Calculated properties

With transition-state theory on HSE06-D3(BJ)//r²SCAN+rVV10 (no better than guessing on published processes), we obtain for the initial uptake of HfCl4 after the inhibitor (dimethylamino)trimethylsilane (100 Pa; a full layer wherever it stays) on Si(100)-(2×1), with one H on each dimer atom versus amorphous SiO2 with 4.1 OH per nm² (precursor at 10 Pa) (remark: r2SCAN+rVV10 missed its lab check on sticking probabilities; first steps on ideal surfaces, not a film's selectivity; one patch of a glass that a learned potential made; the limits are for a further step that takes 1 s or no time; the slab has a lower form; this approach missed its lab check on selectivity; uptake on SiO2 may be too high) a lower bound of the common logarithm of the H-terminated Si to SiO2 uptake-rate ratio at T = 150 °C of -2.6, a lower bound of the common logarithm of the H-terminated Si to SiO2 uptake-rate ratio at T = 250 °C of -1.9, an upper bound of log₁₀ of the uptake rate on hydrogen-terminated silicon relative to SiO2 at 150 °C of 3.2 and an upper bound of log₁₀ of the uptake rate on hydrogen-terminated silicon relative to SiO2 at 250 °C of 2.7.